DFT results

## SiH4 on the Si-terminated (10-12) surface of NbSi2 precovered with 16.3 F/nm², 1.53 nm² cell
optB88-vdW//rev-vdW-DF2 results
remark: the same calculation in rev-vdW-DF2 missed its lab check on clean surfaces; the surface itself rearranges; it may split as it lands; the layer has a lower arrangement that the search missed; may include a further rebuilding of the surface
adsorbate binding energy (negative = attractive): -0.31 eV

## reaction Mo(N(CH3)2)4(g) + 2 CH3OH(g) → Mo(s) + 4 HN(CH3)2(g) + 2 HCHO(g)
rev-vdW-DF2 results
remark: this method missed its lab check, putting depositions too far uphill
E_elec(products) − E_elec(reactants): 0.69 eV
thermodynamic driving force as ΔG of reaction at 200 °C, each gas at 1 bar: -1.64 eV
thermodynamic driving force as ΔG of reaction at 300 °C, each gas at 1 bar: -2.08 eV
thermodynamic driving force as ΔG of reaction at 400 °C, each gas at 1 bar: -2.53 eV

## hydroxyl-covered (0001) face of alpha-Al2O3 with 15.3 bridged OH groups/nm², band of the symmetric Si-Cl stretch of Cl bonded to Si (mixed with the motion of the slab's own bonds; skeletal bend at Al bonded to six O; one mode per cell) at the reacting site after the step O-H* + Si(nPr)Cl3 → O-Si(nPr)Cl2* + HCl, 1.4 nm² cell
r²SCAN+rVV10 results
remark: not checked against measurements; the product may have lower forms; less sure, as it couples to atoms that were held
infrared intensity I⊥ (per cell, field perpendicular to the surface plane): 1.6 km/mol

## a-In-Zn-O (cation ratio In:Zn = 5:1), In atom (bonded to 5 O; 3.72 Å from the defect) at interstitial H (charge -1; as H on metal; nearest metals In at 1.9 Å, In at 1.9 Å, In at 2.3 Å, In at 3.0 Å and Zn at 3.6 Å)
r2SCAN meta-GGA results
remark: such values missed their lab check, which had only other elements; a learned potential made the glass; usually not the lowest form at this charge
¹¹⁵In quadrupolar coupling constant C_Q: 143 MHz
asymmetry parameter η of the electric field gradient tensor: 0.38